Simulation summary

Compound, Method, Remark, Result
BaAu2P4(001) (Fddd) deposited on BaTiO3(110) (P4mm), r2SCAN+rVV10, -, shortest distance across 1.64 Å
W(100) (Im-3m) deposited on TaN(100) (Fm-3m), r2SCAN+rVV10, -, work of separation 6.41 J/m²; shortest distance across 2.14 Å; contact potential 1.10 eV
AcH2(110) (Fm-3m) deposited on InP(110) (F-43m), r2SCAN+rVV10, -, shortest distance across 2.99 Å; interface dipole -2.49 eV
ScPtSb(110) (F-43m) deposited on Cu3TaSe4(110) (P-43m), r2SCAN+rVV10, -, work of separation 1.14 J/m²; shortest distance across 2.54 Å; interface dipole -1.17 eV
Ni(111)/Ti-ended Ti2SC(0001) (211 MAX structure), r2SCAN+rVV10, -, work of separation 4.97 J/m²; work of adhesion (at most twice the metal's surface energy) 4.94 J/m²; spacing 2.16 Å
"HgCdTe2(100) (P-4m2) [zincblende (110)] deposited on MgWO4(010) (P2/c), coincidence cell 2", r2SCAN+rVV10, -, work of separation 0.227 J/m²; shortest distance across 3.09 Å; interface dipole -0.257 eV
Nb2B3(010) (Cmcm) deposited on MgAg(110) (Pm-3m), r2SCAN+rVV10, -, work of separation 2.57 J/m²; shortest distance across 2.79 Å; contact potential 0.0238 eV
WSSe on PtTeSe, r2SCAN+rVV10 with HSE06 band edges, this method failed a lab check: barrier for holes, hole barrier from the lower sheet into the upper -0.355 eV
"Rh(111) (Fm-3m) deposited on Ba3P2O8(0001) (R-3m), coincidence cell 2", r2SCAN+rVV10, -, shortest distance across 3.03 Å; interface dipole 1.69 eV
"F-43m CuCl(100) on R-3c LaAlO3(01-12), fit 3", r2SCAN+rVV10, -, shortest distance across 1.85 Å
F-43m CdSe(110) on Ia-3 Mg3P2(110), r2SCAN+rVV10 with HSE06 band edges, -, valence offset (film less substrate) -0.0870 eV; conduction offset (film less substrate) -0.928 eV
HfIr3(111) (Pm-3m) deposited on CoPt(101) (P4/mmm), r2SCAN+rVV10, -, work of separation 4.89 J/m²; shortest distance across 2.61 Å; contact potential -0.115 eV